According to N12, monoclinic CdHgSeTe (No. 6) (+0.8% uniaxial strain along [001]) has a theoretical E_gap of 0.00 eV.

According to MACE-MPA-0 (machine-learned potential), tetragonal TiTaWRu (No. 99) has a Hill shear modulus of 104.2 GPa, an isotropic Young's modulus in the Voigt–Reuss–Hill (VRH) scheme of 272.0 GPa, an elastic tensor component C11 of 400.8 GPa, an elastic tensor component C12 of 145.7 GPa, an elastic tensor component C13 of 140.8 GPa and an elastic tensor component C33 of 440.3 GPa.